Calculated properties

tetragonal AuSe4Y5 (No. 87) by r2SCAN => R(450 nm) 28 %, R(550 nm) 40 %, R(633 nm) 44 %, R(650 nm) 46 %
orthorhombic Bi2Sb2Y5 (No. 64) by r²SCAN+rVV10 => electric field gradient Vzz at Bi -13.9 ×10²¹ V/m², Bi quadrupolar asymmetry parameter ηQ 0.80, magnitude of CQ(Bi) 142 MHz, highest Bi NQR frequency 22.3 MHz, electric field gradient Vzz at Sb 3.53 ×10²¹ V/m², Sb quadrupolar asymmetry parameter ηQ 0.42